First-principles data

When the antipolar Pbca phase of Hf0.5Zr0.5O2 with Sr substituted on 3.12% of the cation sites and 1.56% of the O sites vacant for charge compensation (coherent with the (001) plane of the polar phase at -3% biaxial strain, in its own most stable orientation, one SQS supercell (Zr16Hf15SrO63)) is calculated with r2SCAN+rVV10, the volume per cation is 33.11 Å³ and the mean of the two in-plane normal stresses (positive in tension) is -3.9 GPa.

We ran r2SCAN+rVV10 on polar orthorhombic (Pca21) Hf0.5Zr0.5O2 with Sc on 6.25% of the cation sites and H on 3.12% of the anion sites (zero external stress, single Hf15Zr15Sc2O62H2 SQS cell, concerted ferroelectric switching via tetragonal geometry) and found that its transition-state volume per cation is 33.40 Å³ and its theoretical E_g (at the transition state) is 4.60 eV.

We ran r2SCAN+rVV10 on rocksalt-structured Al0.75Sc0.25N with 4.17% of its cation sites taken by Mg and 4.17% by Si (relaxed lattice parameters and positions (zero stress), one Al32Sc12Si2Mg2N48 SQS, no configurational averaging) and found that its volume per cation is 18.16 Å³.

We ran r2SCAN+rVV10 on wurtzite Al0.75Sc0.25N doped with Hf (6.25% of cation sites), charge-compensated by cation vacancies (2.08% of cation sites) ((0001) film under -2% biaxial strain, one quasirandom Al32Sc12Hf3N48 supercell, lowest of the unconstrained polarization-reversal paths found, 48 f.u. reversed) and found that its transition-state volume per cation is 22.64 Å³, its saddle-point c/a ratio is 1.584 and its theoretical E_g (at the transition state) is 2.63 eV.

We ran r2SCAN+rVV10 on Pca2₁ HfO2 with 12.5% Gd on cation sites, compensated by vacancies on 3.12% of O sites ((001) film, 0% biaxial strain, Hf28Gd4O62 SQS cell, homogeneous polarization switching with polar and spacer layers interchanged) (remark: 4f levels left out) and found that its transition-state volume per cation is 34.01 Å³ and its theoretical E_g (at the transition state) is 4.39 eV.

When the antipolar Pbca phase of HfO2 with Er substituted on 6.25% of the cation sites and 1.56% of the O sites vacant for charge compensation (coherent with the (111) plane of the polar phase at -2% biaxial strain, in its own most stable orientation, one SQS supercell (Hf30Er2O63)) is calculated with r2SCAN+rVV10, the volume per cation is 32.55 Å³ and the mean of the two in-plane normal stresses (positive in tension) is -8.1 GPa.

When ZrO2 in the antipolar orthorhombic phase, space group Pbca (No. 61) (in-plane lattice fixed to the polar phase's (101) plane at +2% biaxial strain, most stable orientation of this phase) is calculated with r2SCAN+rVV10, the volume per cation is 34.55 Å³ and the mean of the two in-plane normal stresses (positive in tension) is 8.2 GPa.

We ran r2SCAN+rVV10 on Pca2₁ Hf0.5Zr0.5O2 with 12.5% Eu on cation sites, compensated by vacancies on 3.12% of O sites (relaxed lattice parameters and positions (zero stress), one Hf14Zr14Eu4O62 SQS, no configurational averaging) and found that its volume per cation is 34.49 Å³ and its avg. polar displacement of anions vs. ideal fluorite lattice sites is 0.239 Å.

When Pca2₁ HfO2 with 6.25% Nd on cation sites, compensated by vacancies on 1.56% of O sites (coherent with the (111) plane of the polar phase at +2% biaxial strain, in its own most stable orientation, one SQS supercell (Hf30Nd2O63)) is calculated with r2SCAN+rVV10, the volume per cation is 34.44 Å³ and the mean of the two in-plane normal stresses (positive in tension) is 6.4 GPa.

When Hf0.5Zr0.5O2 in the polar orthorhombic Pca2_1 phase ((101) film under -1% biaxial strain, one quasirandom Hf16Zr16O64 supercell, lowest of the unconstrained polarization-reversal paths found, 32 f.u. reversed) is calculated with r2SCAN+rVV10, the transition-state volume per cation is 32.93 Å³ and the theoretical E_g (at the transition state) is 4.61 eV.

When the antipolar Pbca phase of ZrO2 with Tb substituted on 6.25% of the cation sites and 1.56% of the O sites vacant for charge compensation (relaxed lattice parameters and positions (zero stress), one Zr30Tb2O63 SQS, no configurational averaging) is calculated with r2SCAN+rVV10, the volume per cation is 34.07 Å³.

When polar Pca2₁ HfO2 with cation-site fractions of 3.12% Y and 3.12% V (relaxed lattice parameters and positions (zero stress), one Hf30YVO64 SQS, no configurational averaging) is calculated with r2SCAN+rVV10, the volume per cation is 33.28 Å³ and the avg. polar displacement of anions vs. ideal fluorite lattice sites is 0.268 Å.

When tetragonal (P42/nmc) Hf0.5Zr0.5O2 with Sr on 3.12% of the cation sites, compensating vacancies on 1.56% of the O sites and uncompensated vacancies on 1.56% of the O sites (stress-free, one quasi-random Zr16Hf15SrO62 cell) is calculated with r2SCAN+rVV10 (remark: the tetragonal cell is distorted, and is tetragonal only on average), the volume per cation is 33.49 Å³.

We ran r2SCAN+rVV10 on layered hexagonal phase of GaN containing beryllium at 16.7% and zirconium at 16.7% of the cation sites, constrained to stay flat (relaxed lattice parameters and positions (zero stress), one Ga32Be8Zr8N48 SQS, no configurational averaging) and found that its volume per cation is 22.49 Å³ and its axial ratio c/a is 1.448.

We ran r2SCAN+rVV10 on polar orthorhombic (Pca21) HfO2 with Se on 3.12% of the anion sites (stress-free, Hf32O62Se2 cell, uniform polarization reversal through the tetragonal structure) (remark: the tetragonal structure is distorted) and found that its transition-state volume per cation is 34.67 Å³ and its theoretical E_g (at the transition state) is 2.44 eV.

When layered hexagonal phase of Al0.75Sc0.25N containing calcium at 4.17% and silicon at 4.17% of the cation sites, constrained to stay flat (relaxed lattice parameters and positions (zero stress), one Al32Sc12Si2Ca2N48 SQS, no configurational averaging) is calculated with r2SCAN+rVV10, the volume per cation is 21.59 Å³ and the axial ratio c/a is 1.248.

When layered hexagonal (held flat) ZnO with Be on 25% of the cation sites (clamped to the wurtzite phase's (0001) plane at +3% biaxial strain, one quasi-random Zn36Be12O48 cell) is calculated with r2SCAN+rVV10, the volume per cation is 20.61 Å³, the axial ratio c/a is 1.478 and the mean of the two in-plane normal stresses (positive in tension) is -1.5 GPa.

When rock salt Al0.75Sc0.25N with Zn on 4.17% of the cation sites and Zr on 4.17% of the cation sites (stress-free, one quasi-random Al32Sc12Zr2Zn2N48 cell) is calculated with r2SCAN+rVV10, the volume per cation is 18.67 Å³.

When polar Pca2₁ ZrO2 with cation-site fractions of 3.12% Sr and 6.25% Ta (cell relaxed to zero stress, single Zr29Ta2SrO64 SQS, all units switched together through Pbcm, oxygen penetrating the cation planes) is calculated with r2SCAN+rVV10, the transition-state volume per cation is 33.28 Å³ and the theoretical E_g (at the transition state) is 4.11 eV.

When polar orthorhombic (Pca21) Hf0.25Zr0.75O2 with Y on 6.25% of the cation sites and compensating vacancies on 1.56% of the O sites (stress-free, one quasi-random Zr23Hf7Y2O63 cell, uniform polarization reversal with oxygen crossing the cation planes, through Pbcm) is calculated with r2SCAN+rVV10, the transition-state volume per cation is 33.31 Å³ and the theoretical E_g (at the transition state) is 3.80 eV.

When layered hexagonal phase of Al0.67Sc0.33N containing zinc at 4.17% and hafnium at 4.17% of the cation sites, constrained to stay flat (relaxed lattice parameters and positions (zero stress), one Al28Sc16Hf2Zn2N48 SQS, no configurational averaging) is calculated with r2SCAN+rVV10, the volume per cation is 22.33 Å³ and the axial ratio c/a is 1.253.

When Pca2₁ Hf0.75Zr0.25O2 with 12.5% Ga on cation sites, compensated by vacancies on 3.12% of O sites (relaxed lattice parameters and positions (zero stress), one Hf21Zr7Ga4O62 SQS, no configurational averaging) is calculated with r2SCAN+rVV10, the volume per cation is 33.15 Å³ and the avg. polar displacement of anions vs. ideal fluorite lattice sites is 0.235 Å.

We ran r2SCAN+rVV10 on Zn/Si co-substituted wurtzite AlN with cation-site fractions of 16.7% Zn and 16.7% Si ((0001) film under -3% biaxial strain, one quasirandom Al32Zn8Si8N48 supercell, lowest of the unconstrained polarization-reversal paths found, 48 f.u. reversed) and found that its transition-state volume per cation is 20.35 Å³, its saddle-point c/a ratio is 1.732 and its theoretical E_g (at the transition state) is 2.91 eV.

We ran r2SCAN+rVV10 on Pca2₁ Hf0.5Zr0.5O2 with 12.5% Gd on cation sites, compensated by vacancies on 3.12% of O sites (coherent with the (001) plane of the polar phase at 0% biaxial strain, in its own most stable orientation, one SQS supercell (Hf14Zr14Gd4O62)) and found that its volume per cation is 34.42 Å³ and its mean of the two in-plane normal stresses (positive in tension) is 0.0 GPa.